Relaxed structures from a DFT study of the gas-phase abstraction Ni(EtCp)2 + CH3 → Ni(cyclo[C(CH2CH2)CHCHCHCH])(EtCp) + CH4

They can include metastable forms and fragments. Learned potentials proposed many of the starting structures.

The reactants' complex (15 C, 21 H and 1 Ni atoms, doublet), relaxed in ωB97X-D3(BJ):
37
pbc="F F F"
Ni -0.101 0.557 -0.511
C 0.541 1.893 3.425
H 0.883 2.338 2.476
H -0.454 2.311 3.647
H 1.228 2.218 4.221
C 0.492 0.37 3.328
H 0.164 -0.056 4.293
H 1.514 -0.023 3.172
C -0.4 -0.158 2.237
C -1.13 0.627 1.286
H -1.401 1.672 1.433
C -1.769 -0.288 0.364
H -2.631 -0.056 -0.261
C -1.424 -1.614 0.799
H -1.737 -2.536 0.304
C -0.609 -1.522 1.929
H -0.138 -2.36 2.448
C -0.781 -1.844 -3.101
H -1.556 -1.448 -2.426
H -1.159 -2.771 -3.56
H -0.634 -1.109 -3.909
C 0.516 -2.101 -2.334
H 1.275 -2.52 -3.018
H 0.346 -2.864 -1.558
C 1.084 -0.874 -1.67
C 1.609 -0.804 -0.35
H 1.645 -1.636 0.352
C 2.066 0.521 -0.092
H 2.503 0.878 0.841
C 1.752 1.308 -1.22
H 1.936 2.375 -1.339
C 1.131 0.446 -2.197
H 0.781 0.759 -3.18
C -1.224 1.895 -1.333
H -2.014 2.217 -0.641
H -0.624 2.765 -1.635
H -1.682 1.438 -2.224
